Calculations on rhombohedral LaMo<sub>3</sub>(BO<sub>3</sub>)<sub>4</sub> (R32) with r²SCAN+U yield a B/G of 3.76, a P-wave velocity V<sub>P</sub> of 6.81 km/s, a v<sub>t</sub> of 3.02 km/s, a Debye-averaged speed of sound of 3.41 km/s, a Debye temperature θ<sub>D</sub> of 452 K and a minimal lattice thermal conductivity (k<sub>min</sub>) of 1.4 W/m-K.

Calculations on HfZrO4 (I41md) with r2SCAN yield a B/G of 2.90, a P-wave velocity V<sub>P</sub> of 5.86 km/s, a v<sub>t</sub> of 2.85 km/s, a Debye-averaged speed of sound of 3.20 km/s, a Debye temperature θ<sub>D</sub> of 426 K and a minimal lattice thermal conductivity (k<sub>min</sub>) of 1.3 W/m-K.

Calculations on orthorhombic LaAg<sub>10</sub>Zn<sub>2</sub> (Fmmm) with r2SCAN (remark: metallic, and in good metals electrons carry most of the heat) yield a B/G of 3.80, a P-wave velocity V<sub>P</sub> of 3.67 km/s, a v<sub>t</sub> of 1.62 km/s, a Debye-averaged speed of sound of 1.83 km/s, a Debye temperature θ<sub>D</sub> of 206 K and a minimal lattice thermal conductivity (k<sub>min</sub>) of 0.55 W/m-K.

With r2SCAN, we obtain for monoclinic Y<sub>4</sub>Mg<sub>5</sub>Ni<sub>2</sub> (P2/m) (remark: metallic, and in good metals electrons carry most of the heat) a B/G of 2.67, a P-wave velocity V<sub>P</sub> of 4.32 km/s, a v<sub>t</sub> of 2.16 km/s, a Debye-averaged speed of sound of 2.43 km/s, a Debye temperature θ<sub>D</sub> of 249 K and a minimal lattice thermal conductivity (k<sub>min</sub>) of 0.57 W/m-K.

Calculations on orthorhombic Na<sub>3</sub>B<sub>3</sub>O<sub>5</sub>(OH)<sub>2</sub> (Pnma) with r2SCAN yield a B/G of 2.41, a P-wave velocity V<sub>P</sub> of 6.04 km/s, a v<sub>t</sub> of 3.12 km/s, a Debye-averaged speed of sound of 3.50 km/s, a Debye temperature θ<sub>D</sub> of 483 K and a minimal lattice thermal conductivity (k<sub>min</sub>) of 1.5 W/m-K.

Calculations on triclinic ZnGaAlTe<sub>3</sub>Se (P1) with r²SCAN+rVV10 yield a B/G of 1.66, a P-wave velocity V<sub>P</sub> of 3.69 km/s, a v<sub>t</sub> of 2.13 km/s, a Debye-averaged speed of sound of 2.37 km/s, a Debye temperature θ<sub>D</sub> of 230 K and a minimal lattice thermal conductivity (k<sub>min</sub>) of 0.47 W/m-K.

With r2SCAN, we obtain for La3Ni8Sn (R3m) (remark: metallic, and in good metals electrons carry most of the heat) a B/G of 3.88, a P-wave velocity V<sub>P</sub> of 4.16 km/s, a v<sub>t</sub> of 1.82 km/s, a Debye-averaged speed of sound of 2.06 km/s, a Debye temperature θ<sub>D</sub> of 244 K and a minimal lattice thermal conductivity (k<sub>min</sub>) of 0.69 W/m-K.

Calculations on monoclinic Pd<sub>3</sub>PtSi<sub>4</sub> (Pm) with r2SCAN (remark: metallic, and in good metals electrons carry most of the heat) yield a B/G of 2.31, a P-wave velocity V<sub>P</sub> of 5.52 km/s, a v<sub>t</sub> of 2.89 km/s, a Debye-averaged speed of sound of 3.23 km/s, a Debye temperature θ<sub>D</sub> of 392 K and a minimal lattice thermal conductivity (k<sub>min</sub>) of 1.0 W/m-K.

Calculations on tetragonal La<sub>3</sub>IrS<sub>2</sub> (I4/mmm) with r²SCAN+rVV10 (remark: metallic, and in good metals electrons carry most of the heat) yield a B/G of 2.14, a P-wave velocity V<sub>P</sub> of 4.24 km/s, a v<sub>t</sub> of 2.27 km/s, a Debye-averaged speed of sound of 2.54 km/s, a Debye temperature θ<sub>D</sub> of 256 K and a minimal lattice thermal conductivity (k<sub>min</sub>) of 0.56 W/m-K.

Calculations on hexagonal Sc<sub>6</sub>CoSe<sub>2</sub> (P-62m) with r2SCAN (remark: metallic, and in good metals electrons carry most of the heat) yield a B/G of 1.74, a P-wave velocity V<sub>P</sub> of 5.50 km/s, a v<sub>t</sub> of 3.14 km/s, a Debye-averaged speed of sound of 3.48 km/s, a Debye temperature θ<sub>D</sub> of 385 K and a minimal lattice thermal conductivity (k<sub>min</sub>) of 0.90 W/m-K.

With r2SCAN, we obtain for tetragonal Sc<sub>5</sub>ZnGa<sub>4</sub> (P4/mmm) (remark: metallic, and in good metals electrons carry most of the heat) a B/G of 2.00, a P-wave velocity V<sub>P</sub> of 5.25 km/s, a v<sub>t</sub> of 2.88 km/s, a Debye-averaged speed of sound of 3.21 km/s, a Debye temperature θ<sub>D</sub> of 361 K and a minimal lattice thermal conductivity (k<sub>min</sub>) of 0.87 W/m-K.

Calculations on Sc3Sn (Pm-3m) with r2SCAN (remark: metallic, and in good metals electrons carry most of the heat) yield a B/G of 1.52, a P-wave velocity V<sub>P</sub> of 5.35 km/s, a v<sub>t</sub> of 3.16 km/s, a Debye-averaged speed of sound of 3.50 km/s, a Debye temperature θ<sub>D</sub> of 367 K and a minimal lattice thermal conductivity (k<sub>min</sub>) of 0.80 W/m-K.

Calculations on Sc2RhGa (P4/mmm) with r2SCAN (remark: metallic, and in good metals electrons carry most of the heat) yield a B/G of 2.58, a P-wave velocity V<sub>P</sub> of 5.20 km/s, a v<sub>t</sub> of 2.63 km/s, a Debye-averaged speed of sound of 2.95 km/s, a Debye temperature θ<sub>D</sub> of 337 K and a minimal lattice thermal conductivity (k<sub>min</sub>) of 0.86 W/m-K.

With r2SCAN, we obtain for tetragonal NiRh<sub>4</sub>Zn<sub>2</sub>Ge (P4/mmm) (remark: metallic, and in good metals electrons carry most of the heat) a B/G of 2.35, a P-wave velocity V<sub>P</sub> of 5.61 km/s, a v<sub>t</sub> of 2.92 km/s, a Debye-averaged speed of sound of 3.27 km/s, a Debye temperature θ<sub>D</sub> of 413 K and a minimal lattice thermal conductivity (k<sub>min</sub>) of 1.1 W/m-K.

Calculations on orthorhombic BaSr<sub>4</sub>S<sub>5</sub> (Immm) with r²SCAN+rVV10 yield a B/G of 1.57, a P-wave velocity V<sub>P</sub> of 5.05 km/s, a v<sub>t</sub> of 2.97 km/s, a Debye-averaged speed of sound of 3.29 km/s, a Debye temperature θ<sub>D</sub> of 321 K and a minimal lattice thermal conductivity (k<sub>min</sub>) of 0.66 W/m-K.

With r2SCAN, we obtain for monoclinic Sc<sub>3</sub>Ni<sub>7</sub>P<sub>4</sub> (C2/m) (remark: metallic, and in good metals electrons carry most of the heat) a B/G of 1.80, a P-wave velocity V<sub>P</sub> of 6.96 km/s, a v<sub>t</sub> of 3.93 km/s, a Debye-averaged speed of sound of 4.37 km/s, a Debye temperature θ<sub>D</sub> of 559 K and a minimal lattice thermal conductivity (k<sub>min</sub>) of 1.5 W/m-K.

Calculations on Sr₂IrNbO₆ (P2₁/m) with r2SCAN yield a B/G of 2.78, a P-wave velocity V<sub>P</sub> of 6.15 km/s, a v<sub>t</sub> of 3.03 km/s, a Debye-averaged speed of sound of 3.40 km/s, a Debye temperature θ<sub>D</sub> of 435 K and a minimal lattice thermal conductivity (k<sub>min</sub>) of 1.3 W/m-K.

With r2SCAN, we obtain for monoclinic FeCo<sub>2</sub> (C2/m) (remark: metallic, and in good metals electrons carry most of the heat) a B/G of 1.77, a P-wave velocity V<sub>P</sub> of 6.41 km/s, a v<sub>t</sub> of 3.64 km/s, a Debye-averaged speed of sound of 4.04 km/s, a Debye temperature θ<sub>D</sub> of 537 K and a minimal lattice thermal conductivity (k<sub>min</sub>) of 1.5 W/m-K.

With r2SCAN, we obtain for tetragonal LaPdAgGe<sub>2</sub> (I-4m2) (remark: metallic, and in good metals electrons carry most of the heat) a B/G of 2.24, a P-wave velocity V<sub>P</sub> of 4.44 km/s, a v<sub>t</sub> of 2.35 km/s, a Debye-averaged speed of sound of 2.63 km/s, a Debye temperature θ<sub>D</sub> of 287 K and a minimal lattice thermal conductivity (k<sub>min</sub>) of 0.69 W/m-K.

With r2SCAN, we obtain for orthorhombic TiTa<sub>3</sub>Nb<sub>2</sub> (Cmmm) (remark: metallic, and in good metals electrons carry most of the heat) a B/G of 3.93, a P-wave velocity V<sub>P</sub> of 4.35 km/s, a v<sub>t</sub> of 1.89 km/s, a Debye-averaged speed of sound of 2.14 km/s, a Debye temperature θ<sub>D</sub> of 243 K and a minimal lattice thermal conductivity (k<sub>min</sub>) of 0.66 W/m-K.

With r2SCAN, we obtain for tetragonal V<sub>2</sub>IrSi<sub>2</sub> (P4/mbm) (remark: metallic, and in good metals electrons carry most of the heat) a B/G of 1.47, a P-wave velocity V<sub>P</sub> of 6.44 km/s, a v<sub>t</sub> of 3.85 km/s, a Debye-averaged speed of sound of 4.26 km/s, a Debye temperature θ<sub>D</sub> of 529 K and a minimal lattice thermal conductivity (k<sub>min</sub>) of 1.4 W/m-K.

With r²SCAN+U, we obtain for LiVSi2O6 (C2/c) a B/G of 1.82, a P-wave velocity V<sub>P</sub> of 8.29 km/s, a v<sub>t</sub> of 4.67 km/s, a Debye-averaged speed of sound of 5.19 km/s, a Debye temperature θ<sub>D</sub> of 708 K and a minimal lattice thermal conductivity (k<sub>min</sub>) of 2.1 W/m-K.

With r²SCAN+rVV10, we obtain for CoRuS2 (P-4m2) (remark: metallic, and in good metals electrons carry most of the heat) a B/G of 1.61, a P-wave velocity V<sub>P</sub> of 4.52 km/s, a v<sub>t</sub> of 2.63 km/s, a Debye-averaged speed of sound of 2.92 km/s, a Debye temperature θ<sub>D</sub> of 339 K and a minimal lattice thermal conductivity (k<sub>min</sub>) of 0.83 W/m-K.

Calculations on monoclinic Pd<sub>3</sub>Ag<sub>2</sub>Au<sub>6</sub> (C2/m) with r2SCAN (remark: metallic, and in good metals electrons carry most of the heat) yield a B/G of 3.93, a P-wave velocity V<sub>P</sub> of 3.63 km/s, a v<sub>t</sub> of 1.58 km/s, a Debye-averaged speed of sound of 1.79 km/s, a Debye temperature θ<sub>D</sub> of 208 K and a minimal lattice thermal conductivity (k<sub>min</sub>) of 0.58 W/m-K.

With r2SCAN, we obtain for rhombohedral La<sub>3</sub>Pt<sub>7</sub>B<sub>2</sub> (R-3m) (remark: metallic, and in good metals electrons carry most of the heat) a B/G of 2.62, a P-wave velocity V<sub>P</sub> of 4.19 km/s, a v<sub>t</sub> of 2.11 km/s, a Debye-averaged speed of sound of 2.37 km/s, a Debye temperature θ<sub>D</sub> of 272 K and a minimal lattice thermal conductivity (k<sub>min</sub>) of 0.70 W/m-K.

With r2SCAN, we obtain for monoclinic TaW (C2/m) (remark: metallic, and in good metals electrons carry most of the heat) a B/G of 2.83, a P-wave velocity V<sub>P</sub> of 4.56 km/s, a v<sub>t</sub> of 2.24 km/s, a Debye-averaged speed of sound of 2.51 km/s, a Debye temperature θ<sub>D</sub> of 292 K and a minimal lattice thermal conductivity (k<sub>min</sub>) of 0.77 W/m-K.

With r2SCAN, we obtain for CsScH₂As₂O₈ (#2) a B/G of 1.97, a P-wave velocity V<sub>P</sub> of 4.44 km/s, a v<sub>t</sub> of 2.44 km/s, a Debye-averaged speed of sound of 2.72 km/s, a Debye temperature θ<sub>D</sub> of 335 K and a minimal lattice thermal conductivity (k<sub>min</sub>) of 0.89 W/m-K.

Calculations on tetragonal Zr<sub>8</sub>Pd<sub>3</sub>Ag (P4/mmm) with r2SCAN (remark: metallic, and in good metals electrons carry most of the heat) yield a B/G of 2.55, a P-wave velocity V<sub>P</sub> of 4.89 km/s, a v<sub>t</sub> of 2.48 km/s, a Debye-averaged speed of sound of 2.78 km/s, a Debye temperature θ<sub>D</sub> of 304 K and a minimal lattice thermal conductivity (k<sub>min</sub>) of 0.74 W/m-K.

With r2SCAN, we obtain for tetragonal LaPt<sub>2</sub>ZnGa (I-4m2) (remark: metallic, and in good metals electrons carry most of the heat) a B/G of 7.80, a P-wave velocity V<sub>P</sub> of 3.55 km/s, a v<sub>t</sub> of 1.17 km/s, a Debye-averaged speed of sound of 1.34 km/s, a Debye temperature θ<sub>D</sub> of 147 K and a minimal lattice thermal conductivity (k<sub>min</sub>) of 0.45 W/m-K.

Calculations on triclinic Mn<sub>2</sub>Ti<sub>3</sub>V(PO<sub>4</sub>)<sub>6</sub> (P1) with r²SCAN+U yield a B/G of 2.41, a P-wave velocity V<sub>P</sub> of 8.11 km/s, a v<sub>t</sub> of 4.19 km/s, a Debye-averaged speed of sound of 4.69 km/s, a Debye temperature θ<sub>D</sub> of 603 K and a minimal lattice thermal conductivity (k<sub>min</sub>) of 1.7 W/m-K.

With r2SCAN, we obtain for orthorhombic BaCo<sub>2</sub>Sn<sub>8</sub> (Cccm) (remark: metallic, and in good metals electrons carry most of the heat) a B/G of 1.98, a P-wave velocity V<sub>P</sub> of 3.62 km/s, a v<sub>t</sub> of 1.99 km/s, a Debye-averaged speed of sound of 2.21 km/s, a Debye temperature θ<sub>D</sub> of 226 K and a minimal lattice thermal conductivity (k<sub>min</sub>) of 0.50 W/m-K.

With r2SCAN, we obtain for Ru5PdGa6 (Immm) (remark: metallic, and in good metals electrons carry most of the heat) a B/G of 2.12, a P-wave velocity V<sub>P</sub> of 5.79 km/s, a v<sub>t</sub> of 3.12 km/s, a Debye-averaged speed of sound of 3.48 km/s, a Debye temperature θ<sub>D</sub> of 434 K and a minimal lattice thermal conductivity (k<sub>min</sub>) of 1.2 W/m-K.